First-principles data

clean Ge(001)-(2×1) surface, band of the umbrella of SiH3 bonded to Si (one mode per cell) at the reacting site after the step Si2H6(g) → Si2H5* + H* (at neighbouring atoms of two dimers in one row (bare Ge and bare Ge)), simulation cell of 2.6 nm²
functional: r2SCAN+rVV10
remark: the product may have lower forms
vibrational frequency in the harmonic approximation: 849 1/cm
harmonic wavenumber after deuteration (H → D): 632 1/cm

SiO2 on Si0.5Ge0.5(001) biaxially strained to the Si lattice constant, O atom (bonded to 2 Si at 1.61 to 1.68 Å with an angle of 134°; 3.3 Å from the defect's centre; 0.8 Å into the amorphous SiO2 from the interface) at a Si dangling bond (backed by two Si and one Ge) (charge -1; 0.5 Å into the Si0.5Ge0.5 from the interface) in a stack
functional: HSE06 ΔSCF
remark: atoms' shifts narrowly missed their lab check; one small model of the interface; the alloy is an ordered stand-in
XPS binding-energy shift of O 1s from the same atom's defect-free value: -0.56 eV

first TS of the aqueous ZrF3-OZr(OH)3 + HCl reaction (Zr-O bond breaking, cluster model of ZrO2), 3 further explicit waters, etchant at 1 mol/L, its parts already together, a path on which the metal first binds the new group; at this point: Zr-Cl forms
functional: ωB97M-V/SMD//B3LYP-D4
Zr–O(leaving group) Wiberg bond index: 0.62
net atomic charge of the zirconium centre from intrinsic atomic orbitals: 1.96 e
IAO-derived partial atomic charge on the O being displaced: -0.80 e
Wiberg bond index of the forming Zr–Cl bond: 0.09

AlSb (F-43m), 90° Shockley partial, Burgers vector 1/6⟨112⟩, line along ⟨110⟩, glide plane (111), core structure: glide set, with the single-period reconstruction, dipole array with cores 21 Å apart
functional: DFT (r2SCAN)
remark: not checked against measurements; the cell has little or no gap, so it may not be converged
θ_min at the Sb core: 87 °
upper limit of the bond-angle range at the Sb core: 141 °

amorphous SiO2 with 4.1 OH per nm², etch step (*O)SiF3 + HCl(g) → *OH + SiClF3(g) (HCl breaking the last Si-O back bond; once the site has reacted with 2 HF), at a site where one Si atom starts bonded to F at 1.56, F at 1.57, F at 1.57, O at 1.60 Å, 1.45 nm² cell
functional: r2SCAN+rVV10
remark: one patch of a glass that a learned potential made; one site of one small amorphous model; the surface is metastable, as it has a lower form
new O–H bond length in the product: 0.97 Å

a-InGaZnO4 (low density, 5.24 g/cc), H atom (of a hydroxyl; nearest O at 0.987 and 1.78 Å; its O has In at 2.13 Å (which has 5 O), In at 2.19 Å (6 O)) at interstitial H (charge +1; as a hydroxyl; nearest metals In at 2.6 Å, In at 2.6 Å, In at 2.9 Å, Ga at 3.1 Å and In at 3.1 Å)
functional: HSE06 on r2SCAN geometries
remark: such values missed their lab check, which had only other elements; a learned potential made the glass
²H quadrupole coupling constant C_Q: 0.226 MHz
electric field gradient asymmetry parameter: 0.12

GaN(0001), with H on three in four of the top Ga atoms
functional: r2SCAN ΔSCF on r2SCAN+rVV10 geometries
remark: its lab check passed, but had no case like this; the slab has an unscreened polarization field
N 1s core-electron binding energy (CEBE) in the slab interior at ~4 Å depth, referred to vacuum and anchored to one measured line: 402.84 eV

c-HfO2 (111) slab in vacuum (Fm-3m, 5 cation layers), at +3% biaxial strain, bare, held to its symmetry
functional: r2SCAN+rVV10
remark: the same calculation in HSE06 missed its lab check; keeps its phase only while its symmetry is held; the k-mesh can miss a band edge
ionization energy from the bulk VBM averaged over both surfaces: 6.94 eV

wurtzite GaN with 16.7% Mg and 16.7% Ti on the cation sublattice, fully relaxed, single Ga32Mg8Ti8N48 SQS
functional: hybrid DFT (HSE06)
remark: this method missed its lab check
computed electronic band gap (counting any defect levels): 2.86 eV

bromellite (BeO), Y-on-Be substitution, chemical potentials referenced to the elemental phases
functional: hybrid DFT (HSE06)
remark: a hybrid suits this metal reservoir poorly; not checked against measurements
defect formation energy E^f for a mid-gap Fermi level: 3.66 eV
q minimizing the formation energy E_f(q) at E_F = E_g/2 above the VBM: 1 e
energy of formation for net charge +1 with the electron chemical potential at the VBM: -1.12 eV
energy of formation for net charge 0 with the electron chemical potential at the VBM: 6.54 eV
energy of formation for net charge -1 with the electron chemical potential at the VBM: 14.76 eV
energy of formation for net charge -2 with the electron chemical potential at the VBM: 23.31 eV

a Si dangling bond (backed by three O) near the interface of SiO2 on Si(110), 4.3 Å into the amorphous SiO2 from interface 2, total charge 0, reaction: Si• + HF → Si-F + H
functional: DFT (r2SCAN)
remark: one path at one site in one model; the released atom ends up bonded, not free; may include a change elsewhere in the stack; the reactants have a lower arrangement; not checked against measurements
IS energy referenced to the separated reactants, neutral dangling bond and gas-phase HF: 0.06 eV

amorphous In-Ga-Zn-O (In:Ga:Zn = 2:3:1), H atom (of a hydroxyl; nearest O at 0.986 and 1.77 Å; its O has Ga at 1.93 Å (which has 4 O), In at 2.17 Å (6 O)) at interstitial H (charge -1; as a hydroxyl; nearest metals Ga at 2.4 Å, In at 2.6 Å, Ga at 2.6 Å, In at 3.0 Å and Zn at 3.1 Å)
functional: DFT (r2SCAN)
remark: such values missed their lab check, which had only other elements; a learned potential made the glass; metals trap two of the electrons, and in HSE06 such forms are almost never as stable as charge +1
²H quadrupole coupling constant C_Q: 0.224 MHz
electric field gradient asymmetry parameter: 0.13

the gas-phase reaction Al(EtCp) → Al + EtCp
functional: CCSD(T)//PBE0-D3(BJ)
remark: not checked against measurements
reaction enthalpy Δ_rH at T = 298 K: 380.6 kJ/mol

pristine CoSi2(111) terminated by a complete Si–Co–Si triple layer, C atom (bonded to 3 H and C; one of 2 alike) of intact adsorbed iPrOH, surface concentration Γ = 0.91 nm⁻²
functional: r2SCAN ΔSCF on r2SCAN+rVV10 geometries
remark: not checked against measurements; the hole is probably overscreened in this small cell
core-level C 1s binding-energy shift (relative to C bonded to 3 H and C in gaseous iPrOH, after adding the adsorbate-free surface's work function): 0.21 eV
final-state (screening) part of the C 1s shift (relative to C bonded to 3 H and C in gaseous iPrOH, after adding the adsorbate-free surface's work function): -1.61 eV

c-C(CC)CCHCHCH on IrAl(110) with mixed Al/Ir termination
functional: rev-vdW-DF2
remark: this method missed its lab check
formation energy ΔE_f with respect to gaseous CH4 and H2: 9.21 eV

added Co atom in a-Si3N4, Fermi level in the centre of the gap
functional: PBEsol on r2SCAN geometries
remark: not checked against measurements; a learned potential made the glass; the guest binds to a flaw of the glass in some cells; this method may prefer other sites
lowest-energy charge state: 0.00 e

isolated slab with 8 metal-atom layers built from bulk P21/c Hf0.5Zr0.5O2 in the (110) orientation, strained -1.5% along both in-plane axes, Hf and Zr on alternating atomic planes, nothing adsorbed
functional: HSE06 on r2SCAN+rVV10 geometries
remark: not checked against measurements
specific surface energy (mean of both faces, relative to the equally strained crystal): 1.50 J m⁻²
total energy minus that of the strain-free bulk P21/c structure: 454.7 meV per cation
E_bulk(parent crystal, same strain) − E_bulk(monoclinic P21/c, unstrained): 22.2 meV per cation
absolute vacuum-level difference between the two surfaces: 0.03 eV

loss of one F atom from adsorbed SiFI3 to the Ni/Si-terminated NiSi(111) surface, leaving SiI3* and F*
functional: harmonic transition-state theory on optB88-vdW//rev-vdW-DF2
remark: the same calculation in rev-vdW-DF2 missed its lab check on barriers; the path may rise further; only an estimate, as no saddle converged; further bonds break past the saddle
log10(k_f/s⁻¹) at 200 °C: 8.9
log10(k_f/s⁻¹) at 300 °C: 9.5
log10(k_f/s⁻¹) at 400 °C: 10.0
log10 of the reverse rate coefficient in s⁻¹ per surface site at 300 °C, for unit coverages of the reacting species: -4.3
log10 of the reactive sticking probability at 300 °C: -1.0

gas-phase reaction Zr(nPr)(OMe)3 → Zr(OMe)3 + nPr
functional: PBE0-D3(BJ)
Zr-L bond length in the reactant (L = leaving ligand, bound through C): 2.242 Å
summed Wiberg-Mayer bond order to the departing ligand: 0.82
relaxed force constant of the bond that breaks: 173 N/m
net Bader charge on the leaving group in the reactant: -0.55 e
electronic dissociation energy to frozen fragments: 325 kJ/mol

W(110) (clean) vs. a-SiO2 (4.1 OH nm⁻²), initial uptake of WCl5 after the inhibitor aniline (100 Pa; a full layer wherever it stays), gas-phase precursor at a pressure of 10 Pa
functional: transition-state theory on r2SCAN+rVV10 (no better than guessing on published processes)
remark: this method missed its lab check on sticking probabilities; first steps on ideal surfaces, not a film's selectivity; one patch of a glass that a learned potential made; the slab has a lower form; this approach missed its lab check on selectivity; uptake on W(110) may be too high
log10(R_W(110)/R_SiO2) for uptake at 250 °C: 0.1
log10(R_W(110)/R_SiO2) for uptake at 400 °C: 0.7
log10(R_W(110)/R_SiO2) for uptake at 550 °C: 1.2

contact between (111)-oriented fcc Cu and (110)-oriented CsCl-type RuAl, bottom-up layer order, 18:8 surface-cell ratio, up to 1.3% applied strain, close-packed rows parallel
functional: DFT-PBEsol
remark: the same calculation in r2SCAN missed its lab check; an idealized interface
work of adhesion between lower copper and upper RuAl: 3.33 J m⁻²

polar orthorhombic (Pca21) ZrO2 with N on 3.12% of the anion sites and compensating vacancies on 1.56% of the O sites, (111) film at +2% biaxial strain, Zr32O61N2 cell, single domain, axis 1 the long one and 3 along the polarization as counted from fluorite
functional: DFT-PBEsol
remark: not checked against measurements
effective d33 of a film clamped by its substrate, along the film normal: 0.37 pm/V

amorphous Al2O3 with an unpassivated surface, reaction Al(CF3COO)2* + CF3COOH(g) → Al(CF3COO)3* + H* (on O) at a top Al atom (originally bonded to 3 O), cell area 1.11 nm²
functional: HSE06-D3(BJ)//r2SCAN+rVV10
remark: not checked against measurements; crowded by its periodic images; one patch of a glass that a learned potential made
ligand-uptake reaction energy: -1.73 eV

rutile modification of TiO2, (110) film strained 50% of the way to the lattice of RhO2, space group Cmm2, the ideal rutile cell's axes a ≤ b, single domain at 0 K and fixed strain
functional: DFT (LDA)
remark: the same calculation in r2SCAN+rVV10 missed its lab check; functionals disagree on how polar it is; the cell is polar, so this may be a frozen ferroelectric's response; its symmetry isn't settled; undoped rutile TiO2 comes out much too soft
⟨ε_s⟩: 2530
static dielectric constant ε_s normal to the film plane: 456
static ε_r (E ∥ a): 330
total (electronic + ionic) dielectric constant along b: 330
ε_c(0): 6940